First-principles data

[MS-PBEl] K3NbO2S2 in Fmm2: hole eff. mass (directional harmonic avg.) = 2.347 m_e
[HISS] ScAgF4 in P21/c, (010) surface, 12.9 Å film (remark: doubtful: it includes the strain energy of another functional's geometry): surface formation energy = 0.56 J/m²
[r2SCAN+D3(BJ)] Ca₂SnO₄ in Pbam, sodium-on-tin substitution, 1 of 4 replaced: computed largest energy gap near the Fermi level = 2.934 eV, computed HOMO-LUMO gap = 0.094 eV; vs experiment: undoped Ca2SnO4 (Pbam): band gap = 5.05 eV
[r2SCAN] Sr₅Al₆ in P6̄m2, neutral vacancy on the strontium sublattice (16-fold site), 33 atoms/cell: mean outward displacement of first-shell atoms from the defect site = -0.009 Å, maximum displacement of a host atom from its unrelaxed position = 0.326 Å